Simulation summary

[HSE06] an O vacancy near the interface of amorphous HfO2 on amorphous InGa3Zn2O8, 1.0 Å into the amorphous HfO2 from interface 1, total charge +2, reaction: H in the O vacancy + H on a nearby anion → the vacancy + H2 (remark: one path at one site in one model; the H2 is bound to the site; the reactants have a lower arrangement; not checked against measurements): activation barrier in the forward direction = 0.61 eV
[B3LYP-D4/C-PCM] OH⁻-induced Si–Si bond breaking in water at Si(OH)-Si underneath the dimer of the H-passivated Si9 cage mimicking Si(100), 3 additional explicit water molecules, 1 M etchant, associative mechanism (remark: this method missed its lab check): free-energy increase ΔG at 25 °C between the two states identified by ωB97M-V as setting the barrier = 66.0 kJ/mol
[LC-ωPBE] SiO₂ on pseudomorphic Si₀.₇₅Ge₀.₂₅(001) with the in-plane lattice constant of Si, Si dangling bond (backed by two Si and one Ge, a model of the Pb1 centre) near the interface, 1.0 Å into the Si0.75Ge0.25 from interface 1, total charge 0, reaction: Si• + HCl → Si-Cl + H (remark: one path at one site in one model; a route with other bond changes is lower; not checked against measurements): energy at the top of the minimum-energy path relative to the unreacted neutral dangling bond and isolated HCl = 2.07 eV
[B2GP-PLYP-D3(BJ)//ωB97X-D3(BJ)] the gas-phase ion-pair formation e⁻ + Zr(NMe2)2(OH) → Zr(NMe2)(OH)⁺ + NMe2⁻ + e⁻ (remark: not checked against measurements): thermodynamic threshold (T = 0 K) = 9.19 eV
[transition-state theory on r²SCAN-D4//PBE0-D3(BJ)] the gas-phase reaction MnCp2 + NH3 → MnCp(NH2) + CpH (remark: not checked against measurements; the saddle lies below the separated products; a ground state's spin is unsure; the barrier from the reactants' complex may be much higher): log10 of the rate per molecule in s⁻¹ at a co-reactant partial pressure of 100 Pa and 200 °C = -4.0, log10 of the rate per molecule in s⁻¹ at a co-reactant partial pressure of 100 Pa and 300 °C = -3.0, log10 of the rate per molecule in s⁻¹ at a co-reactant partial pressure of 100 Pa and 400 °C = -2.2
[r2SCAN] a-In–Ga–Zn–O with cation ratio In:Ga:Zn = 2:2:1, Ga atom (bonded to 4 O at 1.81 to 1.90 Å), pristine structure from quench run 2 (remark: such values missed their lab check; a learned potential made the glass): ⁷¹Ga QCC (C_Q) = 21.0 MHz, quadrupolar asymmetry parameter η_Q = 0.79
[PBEsol on HSE06 geometries] c-silicon, Au_Si-Fᵢ associate, charge -1, spin 1/2, about Cs symmetry, nucleus: Si with 3 Si at 2.31 to 2.33 Å and 1 Au at 2.34 Å, 4.03 Å from the atom with the most spin, mean of 2 alike (remark: a mean over unlike nuclei or directions; sensitive to the k-mesh; the isotropic part lacks core polarization): ²⁹Si isotropic hyperfine coupling constant = -4.39 MHz, anisotropic HF interaction constant b for ²⁹Si (defined by A∥ = a + 2b) = -4.55 MHz
[ωB97M-V//r²SCAN+rVV10] a-HfO₂ with a surface OH coverage of 6.7 per nm², reaction O-H* + Hf(MeCp)2Me(OMe) → O-Hf(MeCp)2(OMe)* + CH4 (Hf(MeCp)2Me(OMe) = methoxo(methyl)bis(methylcyclopentadienyl)hafnium) at a full inhibitor layer of bis(dimethylamino)dimethylsilane (bound by SiMe2(NMe2)2 + H* → SiC4H12N* + C2H7N; 1.7 per nm²), 1.19 nm² of surface per supercell (remark: not checked against measurements; a surface atom is drawn up, over an unknown barrier; an unconfirmed saddle; one patch of a glass that a learned potential made): energy of the transition state with respect to the separated reactants = 1.40 eV, E_a from the adsorbed state = 2.25 eV, shift of the transition-state energy by the inhibitor, inhibited less uninhibited surface, each at its best site = 1.89 eV
[r2SCAN] TiAl [P4/mmm], neutral Al vacancy, removed Al referred to the pure element (remark: not checked against measurements; run without spin, though r2SCAN would give the crystal moments): E_f = 3.06 eV
[r²SCAN on r²SCAN+rVV10 geometries] bare Mo(110) surface, C atom (in C5H4; bonded to 2 C, and to 2 Mo of the surface) of the adsorbed product of the step C5H5* → C5H4* + H* (earlier: Cp is adsorbed alone), θ = 0.89 nm⁻² (remark: the product may have lower forms): Bader charge on C in the ground state = -0.34 e, net Bader charge of the core-ionized carbon atom, core-hole charge included = -1.18 e, adsorbate Bader electron gain in the core-hole state (overstates charge transfer) = 0.85
[RPBE//rev-vdW-DF2] WHCp2 adsorbed on W(110) (remark: the same calculation in rev-vdW-DF2 missed its lab check): ΔE_f (vs. W(s), CH₄(g), H₂(g)) = 11.08 eV
[HISS] regular O atom near the a-HfO₂/a-In₃GaZn₂O₈ interface, 2.1 Å into the amorphous HfO2 from interface 2, total charge +1, reaction: O-H → H on another O, sought towards the channel's middle (remark: one path at one site in one model; the start is hardly a minimum; not checked against measurements): activation barrier in the forward direction = 0.03 eV, reaction energy, ΔE = -0.52 eV
[r²SCAN+rVV10] bare NiSi (010) substrate (Pnma axes, b < a, c), surface Si atom (bonded to 4 Ni and Si, and to Cl of the adsorbate; 0.1 Å above the adsorbate-free surface's top heavy atom) beside reacted SiH2Cl2 (split into ClH2Si (on Ni and Si) and Cl (on Si)), θ = 0.89 nm⁻² (remark: the thin slab distorts; the surface is metastable, as it has a lower form; other products may be lower): min. Si-Ni bond distance = 2.26 Å, maximum Si–Ni bond length = 2.44 Å, bond length d(Si-Si) = 2.48 Å, bond length between surface Si and adsorbate Cl = 2.11 Å
[r²SCAN with HSE06 band edges] BN [F-43m], Ge on B's site, in the growth that favours it most, with chemical potentials relative to the elements of 0 eV for Ge and -1.6 eV for B (remark: not converged with the cell's size; not checked against measurements): formation energy at the VBM for charge state +1 = 1.72 eV, formation energy at the VBM for charge state -1 = 13.91 eV, midgap formation energy = 4.61 eV
[CCSD(T)//ωB97X-D3(BJ)] the gas-phase dissociative ionization e⁻ + AsOF → AsO⁺ + F + 2 e⁻ (remark: not checked against measurements): thermodynamic threshold (T = 0 K) = 13.11 eV
[LAK with a full core hole on r²SCAN geometries] amorphous In-Ga-Zn oxide (In:Ga:Zn = 1:3:2), O atom (neighbours Ga at 1.84 Å (which has 5 O), Ga at 1.85 Å (4 O), In at 2.21 Å (5 O)), defect-free, quenched sample 2, rearranged to a lower form, 1 eV broadening, energy scale calibrated to ZnO's measured peak (remark: not checked against measurements; a learned potential made the glass): O K-edge XAS peak cross-section (1st of 4 peaks) = 1.03 Mb, O K-edge XAS peak cross-section (peak 2 of 4) = 0.84 Mb, O K-edge XANES peak cross-section (peak 3 of 4) = 0.60 Mb, maximum cross-section of the 4th of 4 peaks in the O K-edge absorption spectrum = 0.42 Mb
[r2SCAN] diamond-cubic germanium [Fd-3m, no. 227], B_Ge-Oᵢ associate, expt. lattice, Q = -1: Ge Bader charge (one atom, 2.3 Å from the defect center) = 0.12 e, Ge Bader charge (one atom, 2.4 Å from the defect center) = 0.56 e, avg. Bader charge (2 Ge sites, 2.5 Å from defect center) = 0.07 e, avg. Bader charge (4 Ge sites, 3.7 Å from defect center) = -0.01 e, Ge Bader charge (one atom, 3.9 Å from the defect center) = -0.03 e, avg. Bader charge (2 Ge sites, 4.2 Å from defect center) = 0.01 e
[r²SCAN+rVV10] low-cristobalite SiO₂(101) with 4.9 single silanol groups per square nanometre, reaction O-H* + Hf(OMe)4 → O-Hf(OMe)3* + MeOH (first ligand exchange), slab model with a 1.63 nm² lateral cell (remark: this method missed its lab check on barriers): activation barrier from the adsorbed state = 0.00 eV, E_TS − E(separated reactants) = -1.50 eV, backward barrier from the adsorbed products = 0.58 eV, ΔE‡_overall, largest rise from any state to a subsequent one, desorption step included = 0.88 eV
[r²SCAN+rVV10//rev-vdW-DF2] reaction Ru(C2H4)Cp(CO)2* → RuCp(CO)2* + C2H4* on Ru(0001) (remark: the same calculation in rev-vdW-DF2 missed its lab check; the barrier may be far too high, as the path may not begin at the reactant's lowest pose): energy barrier for the surface reaction from the adsorbed initial state = 1.14 eV
[r²SCAN+rVV10] Be/Ti co-substituted wurtzite AlN with cation-site fractions of 16.7% Be and 16.7% Ti, fully relaxed Al₃₂Be₈Ti₈N₄₈ supercell, one special quasi-random structure: √(C_33^D/ρ) = 9.59 km/s
[r²SCAN+rVV10] Zn/W co-substituted wurtzite AlN with cation-site fractions of 6.25% Zn and 2.08% W, fully relaxed Al₄₄Zn₃WN₄₈ supercell, one special quasi-random structure: average Bader charge of Al = 2.50 e, average Bader charge of Zn = 1.10 e, average Bader charge of W = 2.52 e, average Bader charge of N = -2.41 e
[dielectric-dependent range-separated hybrid r²SCAN] interstitial Se inside the layer in free-standing monolayer WSe2 (2H) under 2% biaxial tension (remark: such values missed their lab check): transition level ε(+/2+) measured from the VBM = 0.11 eV, transition level ε(+/2+) measured down from the CBM = 2.18 eV, position of the +2/+1 defect transition level relative to E_vac = -5.73 eV
[PBEsol ΔSCF on r²SCAN+rVV10 geometries] a-Si₃N₄ with 4.3 NH₂/nm² and 4.3 NH/nm², surface Si atom (bonded to 4 N; 3.6 Å below the adsorbate-free surface's top heavy atom) beside intact adsorbed BuNH2, θ = 0.86 nm⁻² (remark: its lab check passed, but had no case like this; one small patch, and a learned potential made the glass; the surface is metastable, as it has a lower form; a bond of the surface opens): Si 2p3/2 binding energy (referenced to the vacuum level of the adsorbate-free surface, calibrated to one measured line) = 105.26 eV, binding energy offset of the silicon 2p3/2 photoemission peak from the substrate's own peak = 0.15 eV
[PBE0-D3(BJ)] gaseous B(tBu)Cl2: μ = 1.48 D, highest occupied molecular orbital eigenvalue, ε_HOMO = -8.48 eV, calculated frontier orbital energy gap = 7.22 eV, ZPVE = 336.7 kJ/mol, standard molar entropy at 298 K = 391 J/(mol K), strongest IR band position (harmonic) = 942 1/cm
[r2SCAN] monoclinic (P21/c) ZrO2 with N on 3.12% of the anion sites and H on 3.12% of the anion sites, unstrained Zr₃₂O₆₀N₂H₂ supercell (remark: not checked against measurements): calculated energy band gap (counting any defect levels) = 3.84 eV
[PBE0-D3(BJ)//ωB97X-D3(BJ)] gas-phase ion-pair formation e⁻ + Te(OMe) → Te⁻ + OCH3⁺ (rearranged) + e⁻ (remark: not checked against measurements): thermodynamic threshold (T = 0 K) = 7.48 eV
[rev-vdW-DF2] Li single atom on pristine 1H-phase TaS₂ monolayer, free-standing, relaxed adsorption geometry (remark: the same calculation in r2SCAN+rVV10 missed its lab check): distance from the sheet's mid-plane = 3.03 Å
[DD-RSH-CAM] cubic zinc telluride, point defect Cᵢ (remark: a lower state may be missing; spin-orbit coupling matters here, and is left out; this method missed its lab check): transition level ε(0/+) measured from the VBM = 0.95 eV, transition level ε(0/+) measured down from the CBM = 1.85 eV, transition level ε(-/0) measured from the VBM = 1.51 eV, transition level ε(-/0) measured down from the CBM = 1.30 eV, transition level ε(2-/-) measured from the VBM = 2.19 eV, transition level ε(2-/-) measured down from the CBM = 0.61 eV
[PBEsol] tetragonal P42/nmc Hf₀.₅Zr₀.₅O₂ with Sc and Nb substituting 12.5% and 12.5% of the cations, respectively, fully relaxed Hf₁₂Zr₁₂Sc₄Nb₄O₆₄ supercell, one special quasi-random structure (remark: the same calculation in r2SCAN+rVV10 missed its lab check): energy referenced to the polar Pca21 structure = 41.2 meV per formula unit
[LDA] Ca-alloyed SrTiO₃ perovskite with 4 Ca on the Sr sublattice per 8 formula units, epitaxial (110) film, in-plane biaxial strain of 0%, single quasirandom supercell in space group Pm, a ≤ b in pseudocubic notation (remark: not checked against measurements; the perovskite cell's tilts and polarity may come from its cation order; for one orientation of the dopants; omits the quantum motion that keeps real SrTiO3 non-polar; includes local shifts around the defects): average polar shift of Ti in the a direction = 0.003 Å, mean Ti polar displacement along the b axis = 0.133 Å, mean polar off-centring of titanium along the c axis = 0.000 Å
[r²SCAN+rVV10] 5-layer stack of MoS2 in AbA BcB CaC AbA BaB stacking, sites labeled bottom to top, uppercase for anions and lowercase for cations: lattice parameter fixed to that of the isolated monolayer = 3.171 Å
[HSE06 on r²SCAN geometries] SiGe (F-43m) with In on 3.7% of the Si sites (8.7×10²⁰ cm⁻³), ordered alloy, periodic array of neutral dopants, at the undoped r2SCAN lattice, no spin-orbit coupling (remark: not checked against measurements): number of free holes per dopant atom = 1, calculated undoped host band gap = 1.100 eV